Task: estimate the r2SCAN with HSE06 band edges result for an Ir substitutional (IrC) in C in Fd-3m, no. 227.
Answer: (+/0) level relative to the valence band maximum 3.35 eV, (+/0) level's depth below the conduction band minimum 1.96 eV, (0/-) level relative to the valence band maximum 4.45 eV and (0/-) level's depth below the conduction band minimum 0.86 eV

Q: What does HSE06 give for a native In interstitial (In_{i}) in InAgS2 in Pna2_1, no. 33 (remark: further charges may be stable)?
A: The (3+/+) level relative to the valence band maximum is 1.02 eV and the (3+/+) level's depth below the conduction band minimum is 0.58 eV.

Task: estimate the HSE06 result for La on Zr's site next to La on Zr's site in ZrSiO4 in I41/amd (remark: the host may rearrange around La_Zr–La_Zr(+2); the host may rearrange around La_Zr–La_Zr(+1)).
Answer: (2+/+) level relative to the valence band maximum 0.07 eV and (2+/+) level's depth below the conduction band minimum 6.39 eV

Task: estimate the HSE06 result for I incorporated on the Te sublattice (ITe) in Bi3SbTe6 in R-3m, no. 166 (3a position with (x, y, z) = (0, 0, 0)) (remark: further charges may be stable).
Answer: (+/0) level relative to the valence band maximum 0.74 eV

Q: What does HSE06 give for a native Ca interstitial (Ca_{i}) in Ca5Si2N6 in C2/m, no. 12 (remark: further charges may be stable)?
A: The (+/0) level relative to the valence band maximum is 3.25 eV and the (+/0) level's depth below the conduction band minimum is 0.47 eV.

Task: estimate the HSE06 result for In on Y's site in YSc2In3Se6 in C2/m (remark: further charges may be stable).
Answer: (0/2-) level relative to the valence band maximum 0.23 eV and (0/2-) level's depth below the conduction band minimum 0.50 eV

Task: estimate the DD-RSH-CAM result for interstitial H (H_{i}) in Al8SbAs7 in F-43m, no. 216.
Answer: (+/-) level relative to the valence band maximum 0.78 eV and (+/-) level's depth below the conduction band minimum 1.02 eV

Q: What does r2SCAN with HSE06 band edges give for O on P's site in MnP4 in Cc (site 4a at 0.2 0.25 0.44)?
A: The (+/0) level relative to the valence band maximum is 0.83 eV and the (+/0) level's depth below the conduction band minimum is 0.89 eV.

Q: What does r2SCAN with HSE06 band edges give for Re incorporated on the Zr sublattice (ReZr) in ZrO2 in P4_2/nmc, no. 137?
A: The (0/-) level relative to the valence band maximum is 4.54 eV and the (0/-) level's depth below the conduction band minimum is 1.17 eV.

Task: estimate the r2SCAN+rVV10 with HSE06 band edges result for Al incorporated on the B sublattice (AlB) in h-BN in P6_3/mmc, no. 194 (remark: further charges may be stable).
Answer: (0/-) level relative to the valence band maximum 5.05 eV, (0/-) level's depth below the conduction band minimum 0.47 eV, (-/2-) level relative to the valence band maximum 5.05 eV and (-/2-) level's depth below the conduction band minimum 0.46 eV

Q: What does HSE06 give for a B vacancy (VB) in LiBO2 in I-42d, no. 122?
A: The (+/-) level relative to the valence band maximum is 2.28 eV and the (+/-) level's depth below the conduction band minimum is 6.93 eV.

Task: estimate the DD-RSH-CAM result for antisite Sb on the Ga sublattice (SbGa) in AlGaSb2 in P-4m2, no. 115 (remark: further charges may be stable).
Answer: (2+/+) level relative to the valence band maximum 0.37 eV, (2+/+) level's depth below the conduction band minimum 0.79 eV, (+/0) level relative to the valence band maximum 0.67 eV and (+/0) level's depth below the conduction band minimum 0.49 eV

Task: estimate the HSE06 result for O vacancy in CaZrV2O8 in I-4m2 (site 8i at 0.32 0 0.06) (remark: further charges may be stable).
Answer: (+/0) level relative to the valence band maximum 3.47 eV and (+/0) level's depth below the conduction band minimum 0.51 eV

Task: estimate the HSE06 result for Re on Mo's site next to interstitial H in 2H-MoS2 in P63/mmc.
Answer: (2+/0) level relative to the valence band maximum 0.29 eV

Task: estimate the HSE06 result for La incorporated on the Si sublattice (LaSi) in zinc blende GeSi (remark: further charges may be stable).
Answer: (+/0) level relative to the valence band maximum 0.43 eV, (+/0) level's depth below the conduction band minimum 0.67 eV, (0/-) level relative to the valence band maximum 0.49 eV and (0/-) level's depth below the conduction band minimum 0.61 eV

Task: estimate the HSE06 result for Mn on Cu's site in LaCuSe2 in P21/c (remark: further charges may be stable).
Answer: (+/0) level relative to the valence band maximum 1.53 eV and (+/0) level's depth below the conduction band minimum 0.19 eV

Task: estimate the HSE06 result for antisite P on the In sublattice (PIn) in In2AsP in P-4m2, no. 115.
Answer: (2+/+) level relative to the valence band maximum 0.75 eV, (2+/+) level's depth below the conduction band minimum 0.13 eV, (+/0) level relative to the valence band maximum 0.88 eV and (+/0) level's depth below the conduction band minimum 0.00 eV

Q: What does r2SCAN with HSE06 band edges give for Nb vacancy in SrBi2Nb2O9 in Cmc21?
A: The (+/0) level relative to the valence band maximum is 0.77 eV.

Q: What does HSE06 give for Sb incorporated on the Sn sublattice (SbSn) in SnBeAg2Se4 in I-4, no. 82?
A: The (+/0) level relative to the valence band maximum is 0.90 eV, the (+/0) level's depth below the conduction band minimum is 0.53 eV, the (0/-) level relative to the valence band maximum is 1.33 eV and the (0/-) level's depth below the conduction band minimum is 0.10 eV.

Task: estimate the r2SCAN with HSE06 band edges result for Cr incorporated on the Hf sublattice (CrHf) in HfBi2CaO6 in R3, no. 146 (remark: further charges may be stable).
Answer: (2+/+) level relative to the valence band maximum 1.39 eV and (2+/+) level's depth below the conduction band minimum 2.90 eV

Q: What does HSE06 give for N incorporated on the Si sublattice (NSi) in orthorhombic Ca2Si in Pnma, no. 62?
A: The (+/0) level relative to the valence band maximum is 0.17 eV and the (+/0) level's depth below the conduction band minimum is 0.53 eV.

Task: estimate the r2SCAN with HSE06 band edges result for W on Ta's site in GeTa2O6 in Cc (site 4a at 0.33 0.25 0.03).
Answer: (+/0) level relative to the valence band maximum 2.25 eV, (+/0) level's depth below the conduction band minimum 1.05 eV, (0/-) level relative to the valence band maximum 2.67 eV and (0/-) level's depth below the conduction band minimum 0.63 eV

Task: estimate the HSE06 result for O incorporated on the As sublattice (OAs) in Ge2SiAs3 in C2/m, no. 12 (Wyckoff site 4i, x = 0.34, y = 0, z = 0.33).
Answer: (+/0) level relative to the valence band maximum 0.28 eV, (+/0) level's depth below the conduction band minimum 0.83 eV, (0/-) level relative to the valence band maximum 0.52 eV and (0/-) level's depth below the conduction band minimum 0.58 eV

Q: What does DD-RSH-CAM give for interstitial H in CuAu-ordered Ga2SbAs in P-4m2?
A: The (+/-) level relative to the valence band maximum is 0.50 eV and the (+/-) level's depth below the conduction band minimum is 0.19 eV.

Q: What does r2SCAN with HSE06 band edges give for W incorporated on the Nb sublattice (WNb) in AgNbP2O8 in C2/m, no. 12?
A: The (+/0) level relative to the valence band maximum is 1.90 eV, the (+/0) level's depth below the conduction band minimum is 1.10 eV, the (0/-) level relative to the valence band maximum is 2.84 eV and the (0/-) level's depth below the conduction band minimum is 0.15 eV.

Q: What does HSE06 give for W incorporated on the Nb sublattice (WNb) in scheelite-type NbDyO4 (remark: 4f levels left out)?
A: The (+/0) level relative to the valence band maximum is 3.93 eV and the (+/0) level's depth below the conduction band minimum is 1.53 eV.

Task: estimate the HSE06 result for the N-Sr pair (NO–SrLa) in rhombohedral perovskite AlLaO3 (remark: N_O–Sr_La(+5) may not be converged).
Answer: (5+/3+) level relative to the valence band maximum 0.45 eV and (5+/3+) level's depth below the conduction band minimum 5.02 eV

Q: What does r2SCAN+rVV10 with HSE06 band edges give for Gd incorporated on the Pd sublattice (GdPd) in PdN2O6 in P2_1/c, no. 14 (remark: 4f levels left out)?
A: The (+/0) level relative to the valence band maximum is 1.92 eV, the (+/0) level's depth below the conduction band minimum is 1.62 eV, the (0/-) level relative to the valence band maximum is 2.48 eV and the (0/-) level's depth below the conduction band minimum is 1.06 eV.

Task: estimate the HSE06 result for an As vacancy (VAs) in BiAsSe3 in R3m, no. 160 (remark: further charges may be stable).
Answer: (3+/+) level relative to the valence band maximum 0.19 eV, (3+/+) level's depth below the conduction band minimum 0.58 eV, (+/3-) level relative to the valence band maximum 0.43 eV and (+/3-) level's depth below the conduction band minimum 0.34 eV

Task: estimate the HSE06 result for Cu incorporated on the La site (CuLa) in amorphous La40O60 (mean of the individual site values) (remark: this method failed its lab check; a learned potential made the glass).
Answer: (-/2-) level relative to the valence band maximum 2.19 eV and (-/2-) level's depth below the conduction band minimum 2.59 eV

Q: What does r2SCAN with HSE06 band edges give for antisite N on the O sublattice (NO) in Hf3O3N2 in Cm, no. 8 (2a position with (x, y, z) = (0.17, 0, 0.87)) (remark: further charges may be stable)?
A: The (0/-) level relative to the valence band maximum is 0.49 eV and the (0/-) level's depth below the conduction band minimum is 3.94 eV.

Q: What does r2SCAN with HSE06 band edges give for antisite W on the Y sublattice (WY) in WY2O6 in P2_12_12_1, no. 19 (4a position with (x, y, z) = (0.02, 0.1, 0.47))?
A: The (3+/2+) level relative to the valence band maximum is 3.39 eV, the (3+/2+) level's depth below the conduction band minimum is 1.60 eV, the (2+/+) level relative to the valence band maximum is 3.72 eV, the (2+/+) level's depth below the conduction band minimum is 1.26 eV, the (+/0) level relative to the valence band maximum is 4.05 eV and the (+/0) level's depth below the conduction band minimum is 0.94 eV.